DFT results

Be2 Hg1 Se1 Te2 [I$\bar{4}$m2]; WC (remark: doubtful; without LO-TO splitting); top zone-centre optical mode 541 cm-1
ordered Sn$_{0.5}$Si$_{4.5}$C [P3], +1% (0001) biaxial strain; PBE; m$_e$* 0.30 m_0
La2ScAlO6 [P4/mmm]; PET-MAD-S 1.6 (machine-learned potential); minimum optical phonon frequency ω$_{min}$ at the Γ point (imaginary modes negative) -72.80 cm-1
Cd1 Li3 [Fm$\bar{3}$m], +0.75% [111] uniaxial strain; PBEsol; volume 18 A^3/atom